Computed values

r²SCAN gives an O atom (bonded to 1 In and 2 Ga; to 2 In and 2 Ga without the defect; 1.95 Å from the defect) at an O vacancy (charge +2; the missing O was bonded to 1 In, 1 Ga and 1 Zn; nearest metals In at 2.1 Å, Ga at 2.3 Å, Zn at 2.4 Å, In at 3.0 Å and In at 3.4 Å) in amorphous InGaZnO$_{4}$ (a-InGaZnO$_{4}$) (remark: not checked against measurements; a learned potential made the glass; without the cell's charged background, about 0.2 eV higher per unit of positive charge; with the core hole its sign may differ) an initial-state chemical shift of the O 1s binding energy from its mean in the defect-free film of 0.73 eV and a defect-induced initial-state shift in the O 1s binding energy of the same atom of 0.58 eV.